{"formula": "the gas-phase reaction Ti(NMe2)2 → Ti(NMe2) + NMe2", "xc": "PBE0-D3(BJ)", "remark": "not checked against measurements", "bond strength as the dissociation enthalpy at T = 298 K [kJ mol⁻¹]": 333.1, "reaction entropy at 298 K and 1 bar [J/(mol K)]": 174}
{"formula": "amorphous InGaZnO4 with a low mass density of 5.53 g cm⁻³", "case": "Zn atom (bonded to 4 O; 3.31 Å from the defect) at an O vacancy holding one H (charge +1; as H on metal; the missing O was bonded to 3 In and 1 Ga; nearest metals Ga at 1.9 Å, In at 2.2 Å, In at 2.4 Å, In at 2.6 Å and Zn at 3.3 Å)", "xc": "DFT-r2SCAN", "remark": "such values missed their lab check; a learned potential made the glass; includes a lasting rearrangement of the glass", "C_Q(⁶⁷Zn) [MHz]": -26.0, "EFG tensor asymmetry": 0.82}
{"formula": "isolated Li⁰–Cr⁰ atom pair", "case": "spin treatment: unrestricted, state: lowest found", "xc": "scalar-relativistic r2SCAN", "N↑ − N↓ at 0.3 Å separation": 1, "N↑ − N↓ at 0.35 Å separation": 1, "N↑ − N↓ at 0.4 Å separation": 1, "N↑ − N↓ at 0.45 Å separation": 1, "N↑ − N↓ at 0.5 Å separation": 1, "N↑ − N↓ at 0.6 Å separation": 1}
{"formula": "gas-phase dissociative electron attachment e⁻ + Ga(OiPr) → Ga + OiPr⁻", "xc": "r2SCAN-D4//ωB97X-D3(BJ)", "remark": "not checked against measurements", "0 K thermochemical limit for the reaction [eV]": 2.35}